## ZrN (space group P63/mmc)
PBEsol results
ρ(300 K): 13.9 μΩ-cm
experiment: ZrN (NaCl type, Fm-3m): resistivity = 13.6 μΩ cm (298 K)

## Ti2ZrC3 (space group I4/mmm, tetragonal), using the Ti2VC3 cell parameters
PBEsol results
ρ(300 K): 10.1 μΩ-cm

## Nb2CS MAX phase (space group P63/mmc)
PBEsol results
ρ(300 K): 27.9 μΩ-cm

## A15 V3Ir
r²SCAN results
ρ(300 K): 16.3 μΩ-cm